DFT results

rhombohedral zinc indium gallium oxide ZnInGaO4 (R3m), scandium-on-gallium substitution, ordered model, neutral by r²SCAN → distance from Sc to O (the 3 nearest O) 2.01 Å, stretching force constant between Sc and O (the 3 nearest O) 9.2 eV/Å², distance from Sc to O (the 4th to 5th nearest O) 2.07 Å, stretching force constant between Sc and O (the 4th to 5th nearest O) 5.3 eV/Å²
wurtzite OZn, scandium-on-zinc substitution, charge +1 by HSE → distance from Sc to O (the 3 nearest O) 1.99 Å, stretching force constant between Sc and O (the 3 nearest O) 10.6 eV/Å², distance from Sc to O (the 4th nearest O) 2.00 Å, stretching force constant between Sc and O (the 4th nearest O) 9.7 eV/Å²